{"compound": "Ti6Bi2N", "space_group": "P-3m1", "system": "(0001) surface, 4.8 Å film", "method": "vdW-DF2", "remark": "doubtful: it includes the strain energy of another functional's geometry", "surface energy σ [J m⁻²]": 1.05}
{"compound": "Sr3YZn4", "space_group": "P4/mmm", "system": "(110) surface, 5.3 Å film", "method": "PBEsol", "surface energy σ [J m⁻²]": 0.69}
{"compound": "PdZn3 intermetallic", "space_group": "#221", "system": "(111) surface, 6.6 Å film", "method": "LDA", "remark": "doubtful: it includes the strain energy of another functional's geometry", "surface energy σ [J m⁻²]": 1.30}
{"compound": "Sr2Bi2O2S3 (010)", "space_group": "#12", "system": "5.9 Å film", "method": "MACE-MPA-0 (machine-learned potential)", "surface energy σ [J m⁻²]": 0.75}
{"compound": "Ca2AgAuAs2 (calcium silver gold arsenide)", "space_group": "#187", "system": "(11-20) surface, 6.6 Å film", "method": "PET-MAD-S 1.6 (machine-learned potential)", "surface energy σ [J m⁻²]": 0.88}
{"compound": "CaZn3Ge2 (calcium zinc germanide)", "space_group": "#12", "system": "(100) surface, 14.4 Å film", "method": "vdW-DF3-opt2", "remark": "doubtful: it includes the strain energy of another functional's geometry", "surface energy σ [J m⁻²]": 0.93}
{"compound": "LaInO", "space_group": "P4/nmm", "system": "(100) surface, 10.1 Å film", "method": "GAM", "remark": "doubtful: it includes the strain energy of another functional's geometry", "surface energy σ [J m⁻²]": 0.60}
{"compound": "LaPtAlSi2", "space_group": "I4mm", "system": "(100) surface, 13.0 Å film", "method": "r2SCAN+SOC", "surface energy σ [J m⁻²]": 1.06}